DFT results

A neutral Mg-on-In antisite in SrMg5In2 in Immm (24-atom cell, from the pure elements) was studied in mBEEF (remark: doubtful: it includes the strain energy of another functional's geometry), where its ΔE_f equals 1.08 eV. Within vdW-DF2, the neutral V(P) defect (site 2 of 3) in Sr2AgCu3P4 in No. 115 (30-atom cell, μ_i = μ_i(pure element)) (remark: doubtful: it includes the strain energy of another functional's geometry) is found to have a ΔE_f of -0.82 eV. The neutral Co(V) defect in ZrVCo4 in No. 216 (24-atom cell, μ_i = μ_i(pure element)) was studied in DFT (r2SCAN), where its ΔE_f equals -0.15 eV. The neutral V(Hg) defect (site 1 of 2) in CdHg4ZnS6 in No. 8 (36-atom cell, μ_i = μ_i(pure element)) was studied in DFT (r2SCAN), where its ΔE_f equals 2.80 eV. A neutral Te vacancy (next to 2 Cd and 2 Zn) in CdZn3STe3 in Pmm2 (32-atom cell, from the pure elements) was studied in DFT-LDA (remark: doubtful: it includes the strain energy of another functional's geometry), where its ΔE_f equals 2.44 eV. Within BEEF-vdW, the neutral V(In) defect in CuInHfSe4 in No. 74 (28-atom cell, μ_i = μ_i(pure element)) is found to have a ΔE_f of 2.50 eV. Within r2SCAN+rVV10, the neutral V(Hf) defect in HfCo3Al2 in No. 164 (36-atom cell, μ_i = μ_i(pure element)) (remark: doubtful: it includes the strain energy of another functional's geometry) is found to have a ΔE_f of 4.77 eV. The neutral V(Nb) defect in NbRhAu in No. 107 (27-atom cell, μ_i = μ_i(pure element)) was studied in hybrid DFT (HSE06) (remark: doubtful: it includes the strain energy of another functional's geometry), where its ΔE_f equals 2.27 eV. The neutral V(Sr) defect (20-fold site) in Sr3Pd8Au in No. 12 (36-atom cell, μ_i = μ_i(pure element)) was studied in DFT (r2SCAN), where its ΔE_f equals 4.11 eV. The neutral C(i) defect in Y5AgCu2 in No. 140 (32-atom cell, μ_i = μ_i(pure element)) was studied in DFT-LDA (remark: doubtful: it includes the strain energy of another functional's geometry), where its ΔE_f equals -0.23 eV. The neutral V(Ga) defect (site 3 of 5) in In3Ga5Se8 in No. 156 (64-atom cell, μ_i = μ_i(pure element)) was studied in SCAN+rVV10 (remark: doubtful: it includes the strain energy of another functional's geometry), where its ΔE_f equals 2.37 eV. The neutral V(Hf) defect in MgHfPt2Sb2 in No. 43 (24-atom cell, μ_i = μ_i(pure element)) was studied in hybrid DFT (HSE06) (remark: doubtful: it includes the strain energy of another functional's geometry), where its ΔE_f equals 3.78 eV. The neutral B(i) defect in ZrMn2B2 in No. 139 (25-atom cell, μ_i = μ_i(pure element)) was studied in hybrid DFT (HSE06) (remark: doubtful: it includes the strain energy of another functional's geometry), where its ΔE_f equals 2.12 eV. Within PET-OMat-S (machine-learned potential), the neutral V(Sb) defect in ScSbTe in No. 139 (30-atom cell, μ_i = μ_i(pure element)) is found to have a ΔE_f of 0.00 eV. A neutral P-on-Ga antisite in GaAlPSb in P-4m2 (32-atom cell, from the pure elements) was studied in DFT (r2SCAN), where its ΔE_f equals 2.33 eV. The neutral Ga(Al) defect in MgGaAlSe3Te in No. 1 (35-atom cell, μ_i = μ_i(pure element)) was studied in DFT (r2SCAN), where its ΔE_f equals 0.71 eV.